We ran r2SCAN on an O atom (bonded to 1 Ga and 3 Zn; 2.94 Å from the defect) at an O vacancy with one H 2.9 Å away (charge -1; as H on metal; the missing O was bonded to 1 Ga and 2 Zn; the metals nearest to the vacant site are Ga at 1.5 Å, Zn at 1.7 Å, Zn at 1.8 Å, Zn at 2.7 Å and Ga at 3.3 Å) in amorphous In-Ga-Zn oxide (In:Ga:Zn = 1:3:6) (remark: not checked against measurements; a learned potential made the glass; metals trap two of the electrons, and in HSE06 such forms are almost never as stable as charge +1; without the cell's charged background, about 0.2 eV higher per unit of positive charge; with the core hole its sign may differ) and found that its initial-state contribution to the O 1s binding energy shift from the average over O atoms in the defect-free film is -0.31 eV and its ΔE_B(O 1s, initial state) with respect to the same site in the defect-free cell is -0.36 eV.